orthorhombic Zr₂SnBaO₆ in #25; MACE-MPA-0 (machine-learned potential); atomic volume 15.4 Å³ per atom
Ge7Si9 in P3m1; PBE; atomic volume 21.8 Å³ per atom
hexagonal Sn₆Co₆Mg in #191; SCAN; electronic density of states near the Fermi level (within about 0.4 eV) 0.765 states/eV per atom
trigonal Bi₂SbTe₂S in #164; PBE; electronic density of states near the Fermi level (within about 0.2 eV) 0.594 states/eV per atom